rhombohedral SbScF₆ (space group R-3, no. 148) | DFT (PBEsol) | volume 18.2 Å³ per atom
tetragonal WFr₂OCl₅ (space group I4mm, no. 107), (001)-plane biaxial strain: +3% | optB86b-vdW | calculated band gap 0.00 eV
LuCaPO (space group R-3m) | r2SCAN meta-GGA | lowest optical phonon at the zone centre (negative if imaginary) 63.61 cm⁻¹ | mean electronic relative permittivity 6.160 | long-wavelength refractive index (mean over directions) 2.482 | birefringence (extraordinary less ordinary index) 0.029
NbMnPt2 (space group I4/mmm) | DFT (PBEsol) (remark: not the ground state) | bulk modulus 237 GPa